Task: estimate the LC-ωPBE-D3(BJ)/SMD//B3LYP-D4 result for the aqueous cleavage of the Zn-S bond of Zn(OH)(H2O)2-SH (a cluster model of ZnS) by H3PO4 (3 further explicit waters, etchant at 1 mol/L, a path on which the metal first binds the new group) (remark: this method missed its lab check; includes the metal's uptake of water; the metal may hold too few waters).
Answer: relative Gibbs energy of the pre-reactive complex (25 °C, separated reactants as zero) -37.8 kJ mol⁻¹, ΔG of TS1 for Zn-O bond formation at 25 °C with respect to the separate reactants -20.9 kJ mol⁻¹, Gibbs free energy of the intermediate (bond intact, new non-water ligand on the metal) relative to the separated reactants at 25 °C -59.0 kJ mol⁻¹, Gibbs free energy change ΔG on going from the separated reactants to the second TS (Zn–S scission) at 25 °C -0.1 kJ mol⁻¹ and Gibbs free energy of the product complex relative to the separated reactants at 25 °C -9.6 kJ mol⁻¹

Q: What does HSE06 on r2SCAN geometries give for SiGe (F-43m) with V on 6.25% of the Si sites (1.5×10²¹ cm⁻³) (ordered alloy, periodic array of neutral dopants, at the undoped r2SCAN lattice, no spin-orbit coupling) (remark: not checked against measurements; its carriers are neither clearly free nor bound; the valence band edge is ill-defined)?
A: The average energy of the spin-majority V d-derived level within the conduction band, referenced to the valence-band maximum is 1.51 eV, the low-energy edge of the majority-spin vanadium d level in the conduction band, referenced to the valence band top is 1.46 eV, the upper edge of the majority-spin V d band in the conduction band, above the VBM is 1.60 eV, the percent occupancy of the majority-spin V d resonant level in the conduction band is 0.0 % and the V site-projected fraction of the majority-channel V d-like CB states is 53 %.

Task: estimate the BEEF-vdW + harmonic transition-state theory on rescaled rev-vdW-DF2 geometries and vibrations result for inward hopping of B atoms at the stepped (211) facet of Rh (1.4 B atoms/nm², from its most stable site on the surface to that up to 2.15 Å deep) (remark: not checked against measurements).
Answer: common logarithm of the first-order rate constant (s⁻¹) at 200 °C 3.3, common logarithm of the first-order rate constant (s⁻¹) at 300 °C 5.0 and common logarithm of the first-order rate constant (s⁻¹) at 400 °C 6.2

Task: estimate the rev-vdW-DF2 result for an ordered monolayer of the alcohol C8H18O (R-OH → RO* + H*, R = octyl, H* on a surface anion) on bare rutile TiO2(110) (5.23 molecules per nm², 2 per cell) (remark: not checked against measurements; sensitive to the slab's thickness; protons moved, so the layer isn't quite the equation's product).
Answer: energy change per molecule on reaction of the gas with the uncoated surface (negative if energy is released) -1.46 eV and reaction energy per unit area relative to the uncoated surface and gas-phase molecules (negative = favorable) -7.6 eV/nm²